Computed values

r2SCAN predicts that erbium on the tantalum site (ErTa) in anosovite-type tantalum(V) nitride (4c Wyckoff site, 6 N neighbors, mean distance 2.08 Å) has an unpaired electron count excluding 4f shells at charge +3 of 1 and an unpaired electron count excluding 4f shells at charge +2 of 0.0.